Calculated properties

When a 2D form of TiSSe (+3% uniaxial strain in its plane, at right angles to a shortest lattice vector, other dimensions held) is calculated with DFT (r2SCAN), the energy difference ΔE with respect to the unstrained lattice is 5.858 meV per atom and the uniaxial stress (tension positive) is 2.129 N/m.
We ran PET-MAD-S 1.6+D3(BJ) (machine-learned potential) on WMoS2Se2 (P3m1) (-4.5% biaxial strain in the (0001) plane) and found that its energy difference ΔE with respect to the unstrained lattice is 63.92 meV per atom and its direction-averaged in-plane stress σ_ip (positive for tension) is -12.41 GPa.
When Sc2InN3 (C2/m) (-2.4% biaxial strain in the (001) plane, other dimensions held) is calculated with DFT (LDA) (remark: doubtful), the energy difference ΔE with respect to the unstrained lattice is 23.82 meV per atom.
When CoPd (Pmmn) (+0.75% biaxial strain in the (010) plane) is calculated with MEAM (force field) (remark: doubtful: it relaxed to a cell whose proportions differ from the given one's by over 8%), the energy difference ΔE with respect to the unstrained lattice is 2.282 meV per atom and the direction-averaged in-plane stress σ_ip (positive for tension) is 3.695 GPa.
When InGaAlAs3 (P3m1) (+1.5% uniaxial strain along [11-20]) is calculated with SevenNet-0 (machine-learned potential), the energy difference ΔE with respect to the unstrained lattice is 1.119 meV per atom and the σ (uniaxial, tension positive) is 0.930 GPa.
When Cr2Nb2C3Si (P3m1) (+0.5% biaxial strain in the (0001) plane) is calculated with PET-OMat-S (machine-learned potential), the energy difference ΔE with respect to the unstrained lattice is 0.555 meV per atom and the direction-averaged in-plane stress σ_ip (positive for tension) is 1.565 GPa.
When WMo3Se2Te6 (P3m1) (+0.75% uniaxial strain along [0001]) is calculated with rVV10, the energy difference ΔE with respect to the unstrained lattice is 0.202 meV per atom and the σ (uniaxial, tension positive) is 0.343 GPa.
We ran r2SCAN+rVV10 on D019 Ti3Al (-0.5% uniaxial strain along [0001]) and found that its energy difference ΔE with respect to the unstrained lattice is 0.263 meV per atom and its σ (uniaxial, tension positive) is -0.996 GPa.
When a 2D form of WS2 (+2% biaxial strain in its plane) is calculated with GFN1-xTB (tight binding), the energy difference ΔE with respect to the unstrained lattice is 9.981 meV per atom and the avg. in-plane σ_2D (tension > 0) is 2.586 N/m.
We ran GFN1-xTB (tight binding) on a 2D form of WZrS4 (-1% uniaxial strain in its plane, at right angles to a shortest lattice vector) and found that its energy difference ΔE with respect to the unstrained lattice is 0.840 meV per atom and its uniaxial stress (tension positive) is -0.591 N/m.
When Ga2PAs (Cm) (+3.6% biaxial strain in the (010) plane) is calculated with MACE-MPA-0 (machine-learned potential), the energy difference ΔE with respect to the unstrained lattice is 20.44 meV per atom and the direction-averaged in-plane stress σ_ip (positive for tension) is 3.869 GPa.
We ran PET-OMAD-S (machine-learned potential) on Ga5AlAs6 (P3m1) (-1.6% uniaxial strain along [1-100]) and found that its energy difference ΔE with respect to the unstrained lattice is 1.743 meV per atom and its σ (uniaxial, tension positive) is -1.550 GPa.